{"compound": "Zr2YCa3N6", "space_group": "No. 12", "method": "DFT-r2SCAN", "magnetic moment per atom [Bohr magnetons per atom]": 0.00}
{"compound": "Hf2SnB", "space_group": "R-3m", "method": "DFT-r2SCAN", "reflectance (λ = 450 nm) [%]": 52, "reflectance (λ = 550 nm) [%]": 51, "reflectance (λ = 633 nm) [%]": 53, "reflectance (λ = 650 nm) [%]": 53}
{"compound": "Sm3ONSe2", "space_group": "No. 12", "method": "DFT-r2SCAN", "me*[010] [m0]": 0.40, "effective mass of electrons at an angle of 16° to the crystallographic c axis [m0]": 2.8, "conduction-band effective mass 16° off the bc-plane normal [m0]": 4.5}
{"compound": "C14H14BrNO2", "space_group": "Cc", "method": "DFT-HSE06", "calculated bandgap energy [eV]": 5.50}